Formula  Space group  System  Functional  Result
TiSiC₂  #156  (112̄0) face, film 6.5 angstroms in thickness  PW91  electron affinity 3.44 eV
HfZnNa₂O₄  #12  (010) face, film 6.3 angstroms in thickness  r²SCAN  surface energy 1.43 J/m²